Calculated properties

- (114) Ac5Ni6Rh4B10C5 surface (I-4m2), nonmagnetic calculation: DFT-r2SCAN surface energy 1.4 J/m2
- (001) MoSn16Ge15Si31As surface (P1): DFT-r2SCAN surface energy 1.0 J/m2
- (5-1-42) Ba3Pb6Te2Se7 surface (P-31m): r²SCAN+rVV10 surface energy 0.5 J/m2
- (10-3) Sc6Cu2O surface (P21/c): r²SCAN+rVV10 surface energy 1.8 J/m2